Calculated properties

Pd₆B (Pmn2₁) by RPBE => RPBE-calculated oxygen adsorption energy ΔE_O* 0.38 eV, adsorption energy of CO calculated with the RPBE functional -1.65 eV, RPBE-calculated ΔE_ads(O) − ΔE_ads(CO) 2.02 eV